First-principles data

formula & case & method & remark & result \\
\hline
amorphous InZnO_x (In/Zn = 5/1) & In atom (bonded to 5 O and 1 H; to 5 O without the defect; 2.18 Å from the defect) at an O vacancy holding two H (charge 0; as two H on metals; the missing O was bonded to 3 In; nearest metals In at 2.0 Å, In at 2.1 Å, In at 2.2 Å, In at 3.3 Å and Zn at 3.3 Å) & LAK on r²SCAN geometries & such values missed their lab check, which had only other elements; a learned potential made the glass & quadrupole coupling C_Q of ¹¹⁵In 287 MHz \\
amorphous InGaO_x (In/Ga = 2/1) & In atom (bonded to 6 O at 2.10 to 2.30 Å), quenched sample no. 8, free of defects & HSE06 on r²SCAN geometries & such values missed their lab check, which had only other elements; a learned potential made the glass & quadrupole coupling C_Q of ¹¹⁵In 243 MHz \\
amorphous InZnO_x (In/Zn = 1/2) & In atom (bonded to 5 O; 3.20 Å from the defect) at an O vacancy holding one H (charge +1; as H on metal; the missing O was bonded to 5 Zn; nearest metals Zn at 1.9 Å, Zn at 2.0 Å, Zn at 2.1 Å, Zn at 2.4 Å and Zn at 2.5 Å) & r2SCAN & such values missed their lab check, which had only other elements; a learned potential made the glass & quadrupole coupling C_Q of ¹¹⁵In -164 MHz; field-gradient asymmetry η 0.64 \\
amorphous mixed oxide of indium, gallium and zinc in the atomic proportions 1:2:1 & In atom (bonded to 6 O; to 5 O without the defect; 2.74 Å from the defect) at an O vacancy with two H 2.2 and 4.7 Å away (charge +2; as one H on metal and a hydroxyl; the missing O was bonded to 2 In, 1 Ga and 1 Zn; the metals nearest to the vacant site are Zn at 2.0 Å, Ga at 2.1 Å, In at 2.5 Å, In at 2.9 Å and Ga at 3.2 Å) & LAK on r²SCAN geometries & such values missed their lab check, which had only other elements; a learned potential made the glass & quadrupole coupling C_Q of ¹¹⁵In -234 MHz \\
amorphous In-Ga oxide (In:Ga = 1:5) & In atom (with a share of the trapped electrons; neighbours O at 2.12, 2.14, 2.17 and 2.29 Å; nearest metal Ga at 2.66 Å; 1.8 Å from the defect) at an O vacancy (charge 0; the missing O was bonded to 1 In and 2 Ga; nearest metals Ga at 1.5 Å, In at 1.8 Å, Ga at 2.3 Å, Ga at 3.2 Å and Ga at 3.4 Å) & r2SCAN & such values missed their lab check, which had only other elements; a learned potential made the glass & quadrupole coupling C_Q of ¹¹⁵In 374 MHz; field-gradient asymmetry η 0.44 \\
In2O3 in the amorphous phase & In atom (bonded to 5 O; 2.60 Å from the defect) at an O vacancy holding two H (charge +2; as one H on metal and a hydroxyl; the missing O was bonded to 4 In; nearest metals In at 2.0 Å, In at 2.3 Å, In at 2.4 Å, In at 2.9 Å and In at 4.0 Å) & LAK on r²SCAN geometries & such values missed their lab check, which had only other elements; a learned potential made the glass & quadrupole coupling C_Q of ¹¹⁵In -157 MHz \\
amorphous mixed oxide of indium, gallium and zinc in the atomic proportions 3:2:1 & In atom (bonded to 6 O; 2.53 Å from the defect) at interstitial H (charge -1; as a hydroxyl; nearest metals Ga at 2.4 Å, In at 2.5 Å, In at 2.8 Å, In at 3.0 Å and In at 3.6 Å) & HSE06 on r²SCAN geometries & such values missed their lab check, which had only other elements; a learned potential made the glass; it may ionize in a larger cell; metals trap two of the electrons, and in HSE06 such forms are almost never as stable as charge +1 & quadrupole coupling C_Q of ¹¹⁵In 126 MHz \\
amorphous mixed oxide of indium, gallium and zinc in the atomic proportions 10:1:1 & In atom (bonded to 5 O; 2.89 Å from the defect) at interstitial H (charge +1; as a hydroxyl; nearest metals Zn at 2.5 Å, In at 2.8 Å, In at 2.9 Å, In at 2.9 Å and In at 3.0 Å) & HSE06 on r²SCAN geometries & such values missed their lab check, which had only other elements; a learned potential made the glass & quadrupole coupling C_Q of ¹¹⁵In 303 MHz \\
amorphous InGaO_x (In/Ga = 3/1) & In atom (bonded to 5 O at 2.03 to 2.23 Å), quenched sample no. 5, free of defects & r2SCAN & such values missed their lab check, which had only other elements; a learned potential made the glass; the sign means little, as η is near 1 & quadrupole coupling C_Q of ¹¹⁵In -250 MHz; field-gradient asymmetry η 0.94 \\
amorphous In-Ga-Zn oxide (In:Ga:Zn = 1:1:2) & In atom (bonded to 5 O; 2.80 Å from the defect) at an O vacancy holding one H (charge +1; as H on metal; the missing O was bonded to 1 In and 2 Zn; nearest metals Zn at 1.9 Å, Zn at 1.9 Å, In at 2.8 Å, Ga at 3.2 Å and Ga at 3.4 Å) & LAK on r²SCAN geometries & such values missed their lab check, which had only other elements; a learned potential made the glass & quadrupole coupling C_Q of ¹¹⁵In -417 MHz \\
amorphous mixed oxide of indium, gallium and zinc in the atomic proportions 5:1:6 & In atom (bonded to 5 O at 2.10 to 2.21 Å), quenched sample no. 7, free of defects & r2SCAN & such values missed their lab check, which had only other elements; a learned potential made the glass & quadrupole coupling C_Q of ¹¹⁵In 130 MHz; field-gradient asymmetry η 0.43 \\
amorphous InZnO_x (In/Zn = 1/3) & In atom (bonded to 4 O; 3.84 Å from the defect) at an O vacancy (charge +2; the missing O was bonded to 4 Zn; nearest metals Zn at 1.8 Å, Zn at 1.9 Å, Zn at 2.0 Å, Zn at 2.1 Å and Zn at 3.0 Å) & LAK on r²SCAN geometries & such values missed their lab check, which had only other elements; a learned potential made the glass & quadrupole coupling C_Q of ¹¹⁵In 198 MHz \\
amorphous In-Ga-Zn oxide (In:Ga:Zn = 2:1:2) & In atom (bonded to 4 O; 3.52 Å from the defect) at interstitial H (charge -1; as a hydroxyl; nearest metals Zn at 2.6 Å, Zn at 2.7 Å, In at 2.7 Å, Ga at 3.0 Å and Zn at 3.2 Å) & r2SCAN & such values missed their lab check, which had only other elements; a learned potential made the glass; it may ionize in a larger cell; metals trap two of the electrons, and in HSE06 such forms are almost never as stable as charge +1; includes a lasting rearrangement of the glass & quadrupole coupling C_Q of ¹¹⁵In -327 MHz; field-gradient asymmetry η 0.48 \\
amorphous mixed oxide of indium, gallium and zinc in the atomic proportions 4:1:1 & In atom (bonded to 6 O; 3.26 Å from the defect) at interstitial H (charge -1; as a hydroxyl; nearest metals Ga at 2.4 Å, In at 2.7 Å, In at 2.7 Å, In at 2.9 Å and In at 3.1 Å) & LAK on r²SCAN geometries & such values missed their lab check, which had only other elements; a learned potential made the glass; metals trap two of the electrons, and in HSE06 such forms are almost never as stable as charge +1; includes a lasting rearrangement of the glass & quadrupole coupling C_Q of ¹¹⁵In 121 MHz \\
amorphous mixed oxide of indium, gallium and zinc in the atomic proportions 1:4:1 & In atom (bonded to 6 O; 3.67 Å from the defect) at interstitial H (charge -1; as a hydroxyl; nearest metals Ga at 2.5 Å, Ga at 2.6 Å, In at 2.8 Å, Ga at 2.8 Å and Ga at 3.6 Å) & r2SCAN & such values missed their lab check, which had only other elements; a learned potential made the glass; metals trap two of the electrons, and in HSE06 such forms are almost never as stable as charge +1 & quadrupole coupling C_Q of ¹¹⁵In -147 MHz; field-gradient asymmetry η 0.76 \\
amorphous InGaO_x (In/Ga = 1/1) & In atom (bonded to 5 O; 3.78 Å from the defect) at interstitial H (charge +1; as a hydroxyl; nearest metals Ga at 2.5 Å, In at 2.6 Å, In at 2.9 Å, Ga at 3.1 Å and Ga at 3.2 Å) & r2SCAN & such values missed their lab check, which had only other elements; a learned potential made the glass & quadrupole coupling C_Q of ¹¹⁵In -139 MHz; field-gradient asymmetry η 0.28 \\